Simulation summary

Within r2SCAN+rVV10, the etch step (*O)3Si(OH) + HF(g) + HF(g) → (*O)3SiF + HF(g) + H2O(g) (HF replacing OH, with a second HF as the proton's relay) on noncrystalline SiO2 with a mixed termination of Me3SiO (2.1 per nm²) and OH (2.1 per nm²) (initial coordination shell of the reacting Si: 4 O at 1.60, 1.61, 1.62 and 1.65 Å, scissile bond 1.62 Å, supercell area 1.45 nm²) (remark: this method missed its lab check on barriers; one patch of a glass that a learned potential made; one site of one small amorphous model) is found to have an activation energy from the adsorbed state of 0.95 eV, a ΔE‡ measured from the separated reactants of -0.23 eV, a reverse activation energy relative to the adsorbed products of 1.03 eV and an overall reaction barrier, taken as the greatest climb from any state to a later one on the energy profile including desorption of 1.11 eV. An In atom (bonded to 5 O at 2.04 to 2.21 Å) in amorphous InGaO_x (In/Ga = 3/1) (defect-free quenched configuration #8) was studied in r2SCAN (remark: such values missed their lab check, which had only other elements; a learned potential made the glass; the sign means little, as η is near 1), where its ¹¹⁵In NMR quadrupolar coupling parameter C_Q equals -188 MHz and its quadrupole asymmetry parameter η equals 0.94. Substitutional fluorine on the phosphorus site (FP) in InAlP2 (space group P-4m2, tetragonal) (atoms exchanged with reservoirs of the pure elements) was studied in r2SCAN with HSE06 band edges (remark: not checked against measurements), where its formation energy (EF = Eg/2) equals -1.99 eV and its ground-state defect charge for EF − EV = Eg/2 equals 0.00 e. atomic Si adsorbed on Si-terminated TaSi2(10-12) precovered with 11.8 Si per nm² (surface cell area 1.53 nm²) was studied in rev-vdW-DF2 (remark: the surface itself rearranges), where its sum of net atomic Bader charges over the adsorbate equals -0.04 e, its Δφ on adsorption equals -0.09 eV and its highest-frequency harmonic mode of the adsorbate equals 382 1/cm. An ordered monolayer of the phosphonic acid C7H9O3P (R-PO(OH)2 → RPO3H* + H*, R = benzyl, H* on a surface anion) on rutile SnO2, clean (110) surface was studied in rev-vdW-DF2 (remark: this kind of calculation missed its lab check; sensitive to the slab's thickness; at one density or more, not every molecule is bonded to the surface; at one density or more, a proton has passed between the heads, so the equation gives their average form; at one density or more, protons moved, so the layer isn't quite the equation's product), where its surface coverage that minimizes the energy per molecule (out of 2.33, 3.11 and 4.66) equals 2.33 molecules/nm². C on Al's site next to Mg on Al's site in α-Al2O3 (space group R-3c) (charge +1, spin 1/2, about C1 symmetry, nucleus: Al with 6 O at 1.82 to 1.99 Å, 1.82 Å from the atom with the most spin) was studied in PBEsol on HSE06 geometries (remark: the isotropic part lacks core polarization), where its isotropic component of the aluminum-27 hyperfine interaction equals -22.7 MHz and its b(²⁷Al) = (A∥ − A_iso)/2 equals 1.01 MHz. The etch step (*P)2(*PBr)GaBr → the surface without it + GaBr(g) (GaBr leaving; once the site has reacted with 1 Br2) on bare GaP(110) (1.25 nm² cell) was studied in r2SCAN+rVV10 (remark: a structure isn't fully relaxed; it's only for a move to another site; its electronic state is in doubt; the saddle may be that of another motion), where its length of the shortest of 3 scissile Ga-P bonds in the transition-state geometry equals 3.01 Å, its Ga–P separation at the saddle point (longest of 3 bonds broken in the reaction) equals 5.28 Å and its lower bound on the imaginary frequency of the first-order saddle point equals 176 1/cm. Within r2SCAN, an In atom (bonded to 5 O; 3.79 Å from the defect) at interstitial H (charge -1; as H on metal; nearest metals Zn at 1.6 Å, Ga at 1.7 Å, Zn at 3.0 Å, Ga at 3.2 Å and In at 3.3 Å) in a-InGaZnO4 (cooling rate 3 K/ps) (remark: not checked against measurements; a learned potential made the glass; usually not the lowest form at this charge; without the cell's charged background, about 0.2 eV higher per unit of positive charge; with the core hole its sign may differ) is found to have an In 1s binding energy shift without final-state effects, relative to the In average in the defect-free film of 0.11 eV and an initial-state In 1s core-level binding energy shift relative to the same atom in the defect-free structure of -0.32 eV.